transition-state theory on rev-vdW-DF2//r²SCAN+rVV10 (no better than guessing on published processes) gives the initial uptake of tetrakis(ethylmethylamido)hafnium with no inhibitor on H:Si0.5Ge0.5(100)-2×1 (one H per dimer atom) vs a-SiO2 (4.1 OH nm⁻²) (precursor at 10 Pa) (remark: this method missed its lab check on sticking probabilities; first steps on ideal surfaces, not a film's selectivity; one patch of a glass that a learned potential made; the slab has a lower form; this approach missed its lab check on selectivity; uptake on SiO2 may be too high) a log10 of the uptake rate on H-terminated SiGe over that on SiO2 (150 °C) of -1.5, a log10 of the uptake rate on H-terminated SiGe over that on SiO2 (250 °C) of -2.5 and a log10 of the uptake rate on H-terminated SiGe over that on SiO2 (350 °C) of -3.1.